First-principles data

Crystal & Symmetry & Functional & Remark & Top optical phonon [cm⁻¹] \\
\hline
Mg2ScAl3O8 & R-3m & rigid-ion Morse (force field) & without LO-TO splitting & 903 \\
ordered PbHf0.5Ti0.5O3 & Imm2, #44 & MACE-MPA-0 (machine-learned potential) & without LO-TO splitting & 766 \\
ZrWO5 & I4mm, #107 & PET-OMat-S (machine-learned potential) & without LO-TO splitting & 977 \\
KGeI3 & Pm-3m & GGA-PBEsol & without LO-TO splitting & 40 \\